Computed values

Task: estimate the r²SCAN result for FeIr (space group P4/mmm) (no spin).
Answer: computed band gap 0.0 eV

Q: What does r²SCAN give for monoclinic Cs2Mg3H8 (space group C2/m)?
A: The mass that the first step gives off as H2 is 0.58 %.

Task: estimate the r2SCAN+U result for monoclinic KTi2F7 (space group P2/m).
Answer: density 3.34 g/cm³ and energy above competing phases 3 meV/atom

Task: estimate the r2SCAN+rVV10 result for tetragonal CoMn2S3 (space group I-42d).
Answer: volume 20 Å³/atom

Q: What does r²SCAN give for tetragonal HfMnSn2 (space group I4/mmm)?
A: The volume is 21 Å³/atom.

Task: estimate the r²SCAN result for TaNiB (space group Pnma).
Answer: bulk modulus 291 GPa

Task: estimate the r²SCAN result for trigonal Zn2Ga3Ge5 (space group P-3m1).
Answer: volume 20 Å³/atom

Task: estimate the r²SCAN result for Cu2HfO4 (space group I41/a).
Answer: largest atomic moment 0.62 μB, magnetisation 0.00 T and lead of parallel spins over the best other order -3 meV per magnetic atom

Task: estimate the r2SCAN+U result for LiFeP2O7 (space group P21/m).
Answer: shear modulus 83 GPa and Young's modulus 211 GPa

Q: What does r²SCAN give for rhombohedral Bi3MnFe3ThO12 (space group R3)?
A: The volume is 13 Å³/atom.

Q: What does r2SCAN+U give for orthorhombic Gd3TiO6 (space group Cmc2_1)?
A: The volume is 14 Å³/atom.

Q: What does r²SCAN give for Hf2VN4 (space group Cmcm)?
A: The magnetic moment is 0.0 μB/atom.

Q: What does r2SCAN+rVV10 give for hexagonal VNi3P3 (space group P6_3/mcm)?
A: The volume is 13 Å³/atom.

Task: estimate the r²SCAN result for monoclinic Ba2O(O2) (space group C2/m).
Answer: volume 19 Å³/atom

Task: estimate the r²SCAN result for orthorhombic Mn3Pd (space group Pmmn).
Answer: magnetic moment 0.0 μB/atom

Q: What does r²SCAN give for the (01-15) surface of rhombohedral Sr4Tc5O15 (space group R-3m)?
A: The surface energy is 1.2 J/m2.

Task: estimate the r²SCAN result for Co2Hf2NbN5 (space group P2/m).
Answer: magnetic moment 0.0 μB/atom

Task: estimate the r²SCAN result for rhombohedral LaCu3O6 (space group R-3).
Answer: density 6.27 g/cm³, energy above competing phases 142 meV/atom and cohesive energy 4.58 eV/atom

Q: What does r²SCAN give for YIn3N4 (space group P3m1)?
A: The largest atomic moment is 0.20 μB, the magnetisation is 0.00 T, the size of the spin polarisation at Fermi level is 62 % and the lead of parallel spins over the best other order is 8 meV per magnetic atom.

Task: estimate the r²SCAN result for Sc2TiSi (space group I4/mmm).
Answer: formation energy -0.3 eV/atom

Q: What does r2SCAN+U+rVV10 give for triclinic TiIrF5 (space group P-1)?
A: The formation energy is -2.8 eV/atom.

Task: estimate the r2SCAN+rVV10 result for monoclinic Nb2Te3 (space group C2/m).
Answer: density 7.62 g/cm³, energy above competing phases 19 meV/atom, cohesive energy 4.75 eV/atom and states at Fermi level 0.41 per eV per atom

Q: What does r2SCAN+U+rVV10 give for AuCr2SbO4 (space group P1)?
A: The formation energy is -1.6 eV/atom.

Q: What does r²SCAN give for orthorhombic FeNi2Au (space group Cmcm) (remark: the magnetic order is undecided)?
A: The largest atomic moment is 3.19 μB, the magnetisation is 1.02 T and the size of the spin polarisation at Fermi level is 47 %.